Computed values

ωB97M-V//ωB97X-D3(BJ) predicts that dissociative ionization of gas-phase MoBr$_2$ by electron impact to give MoBr⁺ + Br + 2e⁻ (remark: not checked against measurements) has a thermodynamic threshold energy at 0 K of 11.17 eV.